[DD-RSH-CAM with spin-orbit coupling] delafossite silver indium oxide, single point on the r2SCAN geometry: calculated band gap = 2.4 eV [measured: band gap = 2.0 eV]
[HSE06+D3] BaGa2Si2O8 (C2/c): static relative permittivity = 8 [measured: BaGa2Si2O8 (phase not stated): static permittivity = 7.6 (ceramic, microwave frequency)]